Computed values

In2Rb2SSe3 (#6); MN15 (remark: doubtful: it includes the strain energy of another functional's geometry); mixing energy relative to RbInS2 and RbInSe2 in the R-3m structure 7.739 meV per atom
In2Rb2S3Se (#6); r²SCAN; mixing energy relative to RbInS2 and RbInSe2 in the R-3m structure 7.030 meV per atom